Simulation summary

P4O3S3 (space group C2) | r2SCAN+D3(BJ)-ATM | computed smallest direct gap 2.638 eV
SrYGaO4 (space group I4mm) | DFT (PBEsol) | computed smallest direct gap 4.187 eV
Al3As2Sb (space group Imm2) | B3LYP | computed smallest direct gap 2.552 eV
NaMgAs (space group P4/nmm), -2.4% biaxial strain in the (001) plane | PBE0@PBE | computed smallest direct gap 2.372 eV
Rb2PdF6 (space group Fm-3m) | HSE06@PBE | computed smallest direct gap 4.489 eV
zinc-blende CuCl | GW (G₀W₀@PBEsol) | computed smallest direct gap 1.403 eV; vs experiment: band gap = 3.4 eV (direct)
BaPbO3 (space group Imma), +2.4% biaxial strain in (001), no Poisson relaxation | DFT (PBEsol) | computed smallest direct gap 0.349 eV
ReO3-type AlF3 | hybrid DFT (HSE06) | computed smallest direct gap 10.44 eV; vs experiment: AlF3 (R-3c): band gap = 11.0 eV (approximate value)